| Formula | Symmetry | Theory | Resistivity times mean free path along worst axis [×10⁻¹⁶ Ω m²] | Spin polarisation of current [%] |
|---|---|---|---|---|
| orthorhombic LaMgNi₁₀ | Pmmm | DFT (r2SCAN) | 15.6 | 15 |